Computed values

r2SCAN+rVV10 gives the reaction SiMe3(NMe2) → SiMe3* + NMe2* (SiMe3(NMe2) = (dimethylamino)trimethylsilane) on unpassivated (111)-oriented CoSi$_2$ with a terminal Si-Co-Si trilayer (simulation cell cross-section 1.10 nm²) a Si–N separation at the saddle point for the bond that breaks of 2.38 Å and a lower bound on the imaginary frequency of the transition state of 149 1/cm.